DFT results

Ba4SrGa5Sn(10-11) [P-6m2], terminated by Ba (out of BaGa), with Sr (out of BaSr) and Ga3Sn beneath
functional: r2SCAN
work function: 2.1 eV

LaPdIn(11-21) [P-62m], terminated by 2 Pd, with 2 La beneath
functional: r2SCAN
work function: 3.2 eV

Cu3Au-type ScPt3(110), terminated by half a plane of Pt, with ScPt beneath
functional: r2SCAN
work function: 4.5 eV

Li4Ba [P63/mmc], (0001) surface, ending in Li3Ba3 over Li
functional: r2SCAN
work function: 2.6 eV

GdNi3(0001) [R-3m], Gd-terminated, with 3 Ni beneath
functional: r2SCAN
work function: 2.4 eV

NiPd3 [P4/mmm], (102) surface, ending in Pd over NiPd
functional: r2SCAN
work function: 4.9 eV

Mn3C2(01-12) [R-3c], Mn-terminated, with C beneath
functional: r2SCAN
work function: 4.1 eV

Y2BiWO8(010) [Cmmm], terminated by 2 O, with Y2BiWO4 beneath
functional: r2SCAN
work function: 6.0 eV

La7Pt3(0001) [P63mc], terminated by 3 Pt, with 3 La beneath
functional: r2SCAN
work function: 3.2 eV

Mg8Ga(100) [I4/mmm], terminated by 2 Mg, with Mg beneath
functional: r2SCAN
work function: 3.6 eV

Ho5Sb3 [P63/mcm], (10-11) surface, ending in 2 Ho over Sb
functional: r2SCAN+rVV10
work function: 3.1 eV

Y2Sc4Al3C3(110) [C2/c], Al-terminated, with Y, C, Y, Al, Y, C, Sc, Sc and C beneath
functional: r2SCAN
work function: 3.1 eV